rhombohedral Cs3Li3P2 [R-3m, rhombohedral]; WC; min. optical phonon freq. at Γ (imag. as negative) 41.03 cm-1
rhombohedral Si2Se3 [R-3m, rhombohedral]; r²SCAN+rVV10; min. optical phonon freq. at Γ (imag. as negative) 68.24 cm-1
tetragonal RbLiMgTe2 [I-4m2, tetragonal]; PET-OMAD-S (machine-learned potential); min. optical phonon freq. at Γ (imag. as negative) 52.53 cm-1; average lattice thermal conductivity at 300 K 1.096 W/(m·K); κL perpendicular to c at 300 K 1.386 W/(m·K); c-axis phonon thermal conductivity κph at T = 300 K 0.517 W/(m·K); isotropic average of the lattice thermal conductivity tensor at 300 K in the absence of isotopic disorder 1.126 W/(m·K)
rhombohedral InAlSb2 [R3m, rhombohedral]; PET-MAD-S 1.6 (machine-learned potential); min. optical phonon freq. at Γ (imag. as negative) 31.57 cm-1